SG4 predicts that TlNO2 (space group P3121) (+2.4% biaxial strain in the (0001) plane, other dimensions held) has a calculated minimum direct band gap of 1.630 eV.
DFT-LDA predicts that CHF3 (space group P6_3, hexagonal) (at a pressure of 8 GPa) has a calculated minimum direct band gap of 9.949 eV.
HSE predicts that MgCN2 (space group P6_3/mmc, hexagonal) has a calculated minimum direct band gap of 5.365 eV.
rev-vdW-DF2 predicts that ordered Ga0.625Al0.375Se0.625S0.375 (space group P3m1, trigonal) (+1.5% strain along [1-100], no Poisson relaxation) has a calculated minimum direct band gap of 1.040 eV.
DSH predicts that C16H4Cl4N4 (space group P-1, triclinic) (at a pressure of 4 GPa) has a calculated minimum direct band gap of 2.846 eV.
AM05 predicts that ordered Mg0.5Zn0.5S0.875Se0.125 (space group P3m1, trigonal) has a calculated minimum direct band gap of 2.160 eV.
r²SCAN0 predicts that AlKSiO4 (space group I-4, tetragonal) (biaxially strained by -1% in the (001) plane) has a calculated minimum direct band gap of 7.505 eV and a 50th-percentile optical transition energy of 16.22 eV.
B1WC predicts that Rb2NaP (space group P63/mmc) has a calculated minimum direct band gap of 1.084 eV.
r²SCAN gives PbZn4S2Te3 (space group Cm) (on the lattice of CdZn4S2Te3) a calculated minimum direct band gap of 1.965 eV.
M06-SX predicts that C32H16O6 (space group P2_1/c, monoclinic) (at a pressure of 2 GPa) has a calculated minimum direct band gap of 1.712 eV.
HSEsol predicts that HfO2 (space group Fm-3m, cubic) (lattice parameters set to NpO2 values) has a calculated minimum direct band gap of 4.750 eV. Measurements on unstrained HfO2 (phase not stated) find a smallest direct gap of 5.9 eV.
r²SCAN+D3(BJ) gives CO2 (space group Pnma, orthorhombic) a calculated minimum direct band gap of 7.404 eV.